Calculated properties

Calculations on As_Al in zinc-blende AlP [No. 216] (defect conc. 1E20/cm³, charge 0) with HSE06 (partly with r2SCAN force constants) + T-matrix and Boltzmann transport (remark: the same calculation in r2SCAN missed its lab check; from a small supercell, whose images affect the defect strongly) yield a reduction of the lattice thermal conductivity at 300 K of 66 % and an added thermal resistivity at 300 K of 18 m K/kW. With scalar-relativistic r2SCAN, we obtain for a neutral Ne atom interacting with a neutral Rb atom in vacuum (lowest electronic state found, positive when Rb carries the partial positive charge) a dipole moment (1.1 Å apart) of 0.33 D, a dipole moment (1.2 Å apart) of 0.09 D, a dipole moment (1.3 Å apart) of 0.00 D, a dipole moment (1.4 Å apart) of -0.05 D, a dipole moment (1.5 Å apart) of -0.14 D and a dipole moment (1.6 Å apart) of -0.28 D. Calculations on the aqueous [Ce(SO4)2(OH)(H2O)3]⁻ ion (distorted dodecahedral, singlet, ligand bound by 4 sulfuryl O; ligand, in any protonation state: sulfate) with B3LYP-D4/C-PCM with no outer waters yield a shortest bond length from Ce to the ligand's sulfuryl O of 2.382 Å, a longest bond length from Ce to the ligand's sulfuryl O of 2.441 Å, a bond length from Ce to hydroxide of 2.089 Å, a shortest bond length from Ce to water of 2.519 Å and a longest bond length from Ce to water of 2.537 Å. With scalar-relativistic r2SCAN, we obtain for a neutral Cl atom interacting with a neutral Tc atom in vacuum (screened-to-unscreened ratio of the internuclear potential, for the lowest state found) (remark: not checked against measurements) a screening function (0.6 Å apart) of 0.0438, a screening function (0.7 Å apart) of 0.0312 and a screening function (0.8 Å apart) of 0.0221. Calculations on an O atom (bonded to 4 Ga; to 3 Ga without the defect; 2.08 Å from the defect) at an O vacancy (charge +2; the missing O was bonded to 3 Ga; nearest metals Ga at 1.8 Å, Ga at 2.1 Å, Ga at 2.3 Å, In at 2.8 Å and Ga at 3.3 Å) in amorphous oxide with a metal composition of In:Ga:Zn = 1:4:1 with r²SCAN (remark: not checked against measurements; a learned potential made the glass; includes a lasting rearrangement of the glass; without the cell's charged background, about 0.2 eV higher per unit of positive charge; with the core hole its sign may differ) yield an initial-state O 1s binding-energy shift (relative to its element's mean in the defect-free film) of 0.23 eV and an initial-state O 1s binding-energy shift (relative to the same atom without the defect) of 0.78 eV. With r2SCAN with HSE06 band edges, we obtain for Fe on Ti's site in anatase TiO2 [I41/amd] (remark: a charge may not be stable; such peaks were too low in GaN; this method missed its lab check on levels) an emission peak if radiative (electron capture at charge 0) of 1.02 eV. With r²SCAN, we obtain for Ta_i in monoclinic HfO2 [No. 14] (M_tot = 1 μ_B at q = 0, M_tot = 0 μ_B at q = -1) a mass-weighted displacement ΔQ between the charge states (0/-1) of 1.99 amu^½ Å and a largest displacement of an atom between the charge states (0/-1) of 0.09 Å. With PBE0-D3(BJ)//ωB97X-D3(BJ), we obtain for the gas-phase dissociative electron attachment e⁻ + ScCl3(NHMe2) → ScCl3⁻ + HNMe2 (remark: not checked against measurements) a thermochemical threshold energy at 0 K of -0.07 eV. Calculations on the reaction RuF5* + B* → RuF4* + BF* on Ru(0001) with r2SCAN+rVV10//rev-vdW-DF2 (remark: this method puts whole depositions too far uphill) yield a reaction energy (each species adsorbed separately) of -1.57 eV. Calculations on the gas-phase reaction PH2(OEt) → PH2(OH) + C2H4 with PBE0-D3(BJ) (remark: not checked against measurements) yield a reaction enthalpy at 298 K of 83.6 kJ/mol and a reaction entropy at 298 K and 1 bar of 157 J/(mol K). With r²SCAN, we obtain for a vacancy of O next to interstitial H in HfZrO4 [Pc] (polar orthorhombic phase, Hf and Zr in alternate (001) planes, charge -1, at a 4-fold site of O, C1 symmetry, local vibrational mode: the highest of 2) a harmonic wavenumber of 1597 cm-1 and a harmonic wavenumber (D in place of the defect's H) of 1137 cm-1. Calculations on the transition state for the insertion reaction Zn(CH3)2 + SiF2 → Zn(SiF2CH3)(CH3) in the gas phase (singlet pathway) with ωB97X-D3(BJ) yield a Zn-C distance (breaking bond) of 2.10 Å, a Zn-C Mayer bond order (breaking bond) of 0.61, a Zn-Si distance (forming bond) of 2.37 Å, a Zn-Si Mayer bond order (forming bond) of 0.71, a Si-C distance (forming bond) of 2.38 Å and a Si-C Mayer bond order (forming bond) of 0.49.